orthorhombic MoN [Pnma], Ti hopping between interstitial positions, axes b < c < a
functional: optB86b-vdW on r2SCAN geometries
remark: not checked against measurements; the perfect host can distort, which makes this less sure
migration barrier (along [100]): 1.47 eV
migration barrier (in all three dimensions): 2.23 eV
solution energy at the highest saddle (against bulk Ti): 6.85 eV

Al adatom on Al-terminated L10 TiAl(001), ideal cut, lowest-energy termination
functional: RPBE
remark: the same calculation in r2SCAN missed its lab check on pure metals' adatoms
migration barrier: 0.81 eV
activation energy of diffusion, formation plus migration (stoichiometric crystal at 300 °C): 1.30 eV

zinc-blende SiGe [F4̄3m], H hopping between interstitial positions, an ordered alloy, path: the lowest for long-range travel, charge +1
functional: r2SCAN
remark: not checked against measurements
migration barrier: 0.63 eV
migration volume (positive if pressure raises the barrier): -5.5 Å³
slope of the migration barrier with tensile biaxial strain in the (001) plane (minimum over orientations): 29 meV/%
slope of the migration barrier with tensile biaxial strain in the (001) plane (maximum over orientations): 42 meV/%
slope of the migration barrier with tensile strain under uniaxial stress along [110] (minimum over orientations): 3 meV/%
slope of the migration barrier with tensile strain under uniaxial stress along [110] (maximum over orientations): 26 meV/%

corundum (Al₂O₃), K hopping between interstitial positions, path: the lowest for long-range travel within one plane, charge +1
functional: PBEsol
remark: not checked against measurements
migration barrier: 2.46 eV

Si, Mg hopping between interstitial positions, path: the lowest for long-range travel, charge +2
functional: r2SCAN
migration barrier: 1.09 eV

Ti3SiC2 [P63/mmc], Ru migration by the vacancy mechanism, on Si's site, paired with a vacancy of Si
functional: HSE06 on r2SCAN geometries
remark: not checked against measurements; a lower path may be missing; a hybrid on so coarse a k-mesh is unreliable in a metal; activation energies built on it missed their lab check
migration barrier (within the (001) plane): 0.92 eV

tetragonal TiAl₃ [I4/mmm], vacancy-assisted Si migration, on Al's site, paired with a vacancy of Al
functional: optB86b-vdW on r2SCAN geometries
remark: not checked against measurements; an upper bound; activation energies built on it missed their lab check
migration barrier (within the (001) plane): 0.86 eV
upper bound on the migration barrier (in all three dimensions): 1.09 eV
top of the highest hop in which the guest moves (above the lowest guest-vacancy pair): 0.84 eV

Al, N hopping between interstitial positions, path: the lowest for long-range travel
functional: PBEsol
migration barrier: 0.90 eV